First-principles data

crystal	space group	functional	remark	E_form [eV/atom]
Hf1 I2 Se1	#160	MACE-MPA-0 (machine-learned potential)	-	-0.59
Cu4 Ni1	#139	r²SCAN	-	0.02
Pd5 Pt3 W4	#5	LDA	doubtful: it includes the strain energy of another functional's geometry	-0.23
KAuSe	P4/nmm	MS2	doubtful: it includes the strain energy of another functional's geometry	-0.45
Cr5 Se4	#87	PBEsol	-	-0.27
LiCuSO4	I-4	MACE-MPA-0 (machine-learned potential)	-	-1.50
Ge1 Pt2 Pu2	#127	PBEsol	not the ground state	-0.79
Ga2 Sc2 Se3 Te3	#10	rVV10	-	-0.85
CsCl-type VRu	-	LDA	-	-0.22
Au1 Cl1 I2 K4	#74	BEEF-vdW	doubtful: it includes the strain energy of another functional's geometry	-1.48
CrBrI2	Cmcm	SevenNet-l3i5 (machine-learned potential)	not the ground state; doubtful: it includes the strain energy of another functional's geometry	-0.63
Pt5 Ta3	#65	PET-OMat-S (machine-learned potential)	-	-0.60